Simulation summary

PBE0-D3(BJ)//ωB97X-D3(BJ) gives the reactant complex of the gas-phase oxidative addition Rh(MeCp) + HBr → RhH(MeCp)Br (2S+1 = 3) (remark: not checked against measurements) a H(298 K) − ΣH(free reactants, 298 K) of -64.2 kJ/mol. PW6B95-D3(BJ)//ωB97X-D3(BJ) predicts that the InF2I···HI precursor complex on the gas-phase protolysis pathway to InFI2 + HF (S = 0) (remark: not checked against measurements) has a H(298 K) − ΣH(free reactants, 298 K) of -37.9 kJ/mol. r²SCAN-D4//ωB97X-D3(BJ) predicts that the reactant complex of the gas-phase oxidative addition MoHCp(CO)2 + SiH2Cl2 → MoH(SiH2Cl)CpCl(CO)2 (singlet) (remark: not checked against measurements) has a H(298 K) − ΣH(free reactants, 298 K) of -165.6 kJ/mol. r²SCAN-D4//ωB97X-D3(BJ) gives an intermediate of the gas-phase ligand exchange HfF4 + SnCl4 → HfClF3 + SnCl3F (singlet, with both the old and the new bonds) (remark: not checked against measurements) a H(298 K) − ΣH(free reactants, 298 K) of -32.3 kJ/mol. PBE0-D3(BJ)//ωB97X-D3(BJ) gives the product complex of the gas-phase ligand exchange MoOF4 + TiCl4 → MoOClF3 + TiCl3F (singlet) (remark: not checked against measurements) a H(298 K) − ΣH(free reactants, 298 K) of -36.5 kJ/mol. PW6B95-D3(BJ)//ωB97X-D3(BJ) gives the product complex of the gas-phase ligand exchange Rh(Me-amd)(CO)2 + Zn(C2H5)2 → Rh(C2H5)(CO)2 + Zn(Me-amd)(C2H5) (singlet; Me-amd: N,N'-dimethylacetamidinate) (remark: not checked against measurements) a H(298 K) − ΣH(free reactants, 298 K) of -106.3 kJ/mol. PBE0-D3(BJ)//ωB97X-D3(BJ) predicts that the pre-reactive complex of the abstraction Hf(CH3O)4 + F → Hf(CH3O)3(HCHO) + HF in the gas phase (doublet state) (remark: not checked against measurements) has a H(298 K) − ΣH(free reactants, 298 K) of -221.9 kJ/mol. PW6B95-D3(BJ)//ωB97X-D3(BJ) gives an intermediate in the gas-phase oxidative addition of SiH2Cl2 to Ru(CH2CHCH2)2 to give Ru(CH2CHCH2)2(SiH2Cl)Cl (on the singlet surface, new bonds made with the old ones still present) (remark: not checked against measurements) a H(298 K) − ΣH(free reactants, 298 K) of -141.7 kJ/mol. PBE0-D3(BJ)//ωB97X-D3(BJ) predicts that the post-reaction complex for the gas-phase ligand metathesis AlH(CH3)2 + TiCl4 → AlH(CH3)Cl + Ti(CH3)Cl3 (S = 0) (remark: not checked against measurements) has a H(298 K) − ΣH(free reactants, 298 K) of -88.2 kJ/mol. ωB97M-V//ωB97X-D3(BJ) gives the product complex of the gas-phase protolysis Sc(N(CH3)2)3 + CH3OH → Sc(N(CH3)2)2(CH3O) + HN(CH3)2 (singlet) (remark: not checked against measurements) a H(298 K) − ΣH(free reactants, 298 K) of -203.4 kJ/mol. PBE0-D3(BJ)//ωB97X-D3(BJ) predicts that the SnCl2···PH3 precursor complex on the gas-phase protolysis pathway to Sn(PH2)Cl + HCl (S = 0) (remark: not checked against measurements) has a H(298 K) − ΣH(free reactants, 298 K) of -49.1 kJ/mol. r²SCAN-D4//ωB97X-D3(BJ) gives the reactant complex of the gas-phase oxidative addition Ru(dmbd)(CO)2 + HBr → RuH(dmbd)Br(CO)2 (singlet; dmbd: 2,3-dimethylbutadiene) (remark: not checked against measurements) a H(298 K) − ΣH(free reactants, 298 K) of -48.2 kJ/mol. PBE0-D3(BJ)//ωB97X-D3(BJ) gives the reactant complex of the gas-phase abstraction Al(C2H5)3 + F → Al(CH3CH)(C2H5)2 + HF (doublet) (remark: not checked against measurements) a H(298 K) − ΣH(free reactants, 298 K) of -386.7 kJ/mol. PW6B95-D3(BJ)//ωB97X-D3(BJ) gives the reactant complex of the gas-phase protolysis WHCp2I + HI → WCp2I2 + H2 (S = 0) (remark: not checked against measurements) a H(298 K) − ΣH(free reactants, 298 K) of -23.0 kJ/mol. PW6B95-D3(BJ)//ωB97X-D3(BJ) gives the reactant complex of the gas-phase ligand exchange MoCp2Cl2 + BH3 → MoHCp2Cl + BH2Cl (S = 0) (remark: not checked against measurements) a H(298 K) − ΣH(free reactants, 298 K) of -85.2 kJ/mol. r²SCAN-D4//ωB97X-D3(BJ) gives the product complex of the gas-phase silylation W((CH3)3CN)2(N(CH3)2)2 + SiH4 → W((CH3)3CN)2(N(CH3)2)(SiH3) + HN(CH3)2 (S = 0) (remark: not checked against measurements) a H(298 K) − ΣH(free reactants, 298 K) of 11.1 kJ/mol. PW6B95-D3(BJ)//ωB97X-D3(BJ) gives the product complex of the gas-phase abstraction Al(CH3CH(CH3)O)(CH3)2 + NH2 → Al(CH3C(CH3)O)(CH3)2 + NH3 (doublet state) (remark: not checked against measurements) a H(298 K) − ΣH(free reactants, 298 K) of -171.8 kJ/mol. ωB97M-V//ωB97X-D3(BJ) gives the AlF3···CH3CH2OH precursor complex on the gas-phase protolysis pathway to Al(CH3CH2O)F2 + HF (S = 0) (remark: not checked against measurements) a H(298 K) − ΣH(free reactants, 298 K) of -147.7 kJ/mol. PW6B95-D3(BJ)//ωB97X-D3(BJ) gives the reactant complex of the gas-phase ligand exchange SiH2(CH2CH3)(N(CH3)2) + Zn(C2H5)2 → SiH(CH2CH3)2(N(CH3)2) + ZnH(C2H5) (S = 0) (remark: not checked against measurements) a H(298 K) − ΣH(free reactants, 298 K) of -25.9 kJ/mol. ωB97M-V//ωB97X-D3(BJ) gives the Ta(CH3)3Cl2···N2H4 precursor complex on the gas-phase protolysis pathway to Ta(NH2NH)(CH3)2Cl2 + CH4 (S = 0) (remark: not checked against measurements) a H(298 K) − ΣH(free reactants, 298 K) of -65.3 kJ/mol. PBE0-D3(BJ)//ωB97X-D3(BJ) gives the reactant complex of the gas-phase reaction HfCp2Cl2 + Si(NH2)4 → Hf(NHSi(NH2)3)Cp2Cl + HCl (singlet; second reactant: a molecular model of an amino group; surface modeled: silicon nitride) (remark: not checked against measurements) a H(298 K) − ΣH(free reactants, 298 K) of -29.0 kJ/mol. r²SCAN-D4//ωB97X-D3(BJ) predicts that the reactant complex of the gas-phase protolysis Ru(NH2)F4 + NH3 → Ru(NH2)2F3 + HF (doublet) (remark: not checked against measurements) has a H(298 K) − ΣH(free reactants, 298 K) of -125.9 kJ/mol. r²SCAN-D4//ωB97X-D3(BJ) gives the reactant complex of the gas-phase protolysis Ta(CH3O)Br4 + CH3OH → Ta(CH3O)2Br3 + HBr (singlet) (remark: not checked against measurements) a H(298 K) − ΣH(free reactants, 298 K) of -86.7 kJ/mol. PBE0-D3(BJ)//ωB97X-D3(BJ) predicts that an intermediate of the gas-phase ligand exchange ReF6 + TiCl4 → ReClF5 + TiCl3F (doublet, with both the old and the new bonds) (remark: not checked against measurements; strong spin-orbit coupling is left out) has a H(298 K) − ΣH(free reactants, 298 K) of 45.7 kJ/mol.